First-principles data

Hf2ZrS2Se4 (Cm, no. 8), nanosheet, number of layers: 1; DFT (LDA); electron affinity (EA): 5.38 eV
ordered Ge0.5Si0.5O2 (0 0 1) surface (P2/c, no. 13), film thickness 7.0 Å; RPBE; electron affinity (EA): 4.31 eV
anatase-type ZrO2 (1 1 0) surface (I41/amd, no. 141), film thickness 5.6 Å; RPBE; electron affinity (EA): 2.51 eV [measured: ZrO2 (phase not stated): electron affinity = 2.4 eV]
MoSeTe (P3m1), sheet, 2 layers; rev-vdW-DF2; electron affinity (EA): 3.77 eV